{"compound": "Ba2ZnF6", "space_group": "Cmce", "method": "r²SCAN", "volume [Å3/atom]": 15.1}
{"compound": "Sc2Po3", "space_group": "#166", "method": "r²SCAN+rVV10", "volume [Å3/atom]": 32.3}
{"compound": "RbKS", "space_group": "Pnma", "method": "HSE", "computed lowest direct bandgap [eV]": 3.41}
{"compound": "NaPdGa", "space_group": "P4/nmm", "system": "(001) surface", "method": "r²SCAN+rVV10", "surface formation energy [J/m^2]": 0.32}
{"compound": "BaPbOI2", "space_group": "C2/m", "method": "r²SCAN+rVV10", "volume [Å3/atom]": 34.3}
{"compound": "ThScSb (001)", "space_group": "#139", "method": "RPBE", "remark": "on (001), nearest to Th", "DFT-RPBE N2 dissociation barrier starting from the gas-phase molecule [eV]": 0.02, "activation barrier Ea for N2(ads) dissociation calculated with the RPBE functional [eV]": 1.07, "transition-state energy ETS for dissociative adsorption of N2 with the RPBE functional [eV]": 0.02, "RPBE dissociative adsorption energy of N2 (adjacent fragments) [eV]": -2.85}
{"compound": "SiO2: α-quartz with 2 F and 2 H added, and 1 O removed, in charge state +2, structure 6d2d38", "method": "PBEsol", "energy relative to the initial configuration [eV]": -1.20}
{"compound": "BiHg2F7", "space_group": "#8", "method": "r²SCAN", "computed energy gap [eV]": 3.17}
{"compound": "Hg3PCl3", "space_group": "#164", "method": "r²SCAN+rVV10", "ρ_calc [g cm⁻³]": 6.69, "E_compound − E_competing phases [meV per atom]": 37, "cohesive energy per atom [eV per atom]": 2.01}
{"compound": "ordered AgGaTe1.2S0.8", "space_group": "#21", "method": "r²SCAN+rVV10", "volume [Å3/atom]": 26.3}
{"compound": "Ca2MgZn2 (001)", "space_group": "#127", "method": "RPBE", "RPBE ΔE_ads(*N) [eV]": -1.03}
{"compound": "Sr2Ir (331)", "space_group": "#225", "method": "GGA-PBE", "surface formation energy [J/m^2]": 0.54}
{"compound": "LaTc2B2", "space_group": "Fddd", "method": "r²SCAN", "magnetic moment [μB/atom]": 0.25}
{"compound": "IrBe", "space_group": "Pm-3m", "method": "GGA-PBE", "volume [Å3/atom]": 11.0}
{"compound": "Si: silicon with 3 Si added, in charge state +2, structure 5f1280", "method": "PBEsol", "energy relative to the initial configuration [eV]": 1.52}
{"compound": "Sr2P2Se6", "space_group": "#14", "method": "HSE", "computed lowest direct bandgap [eV]": 3.18}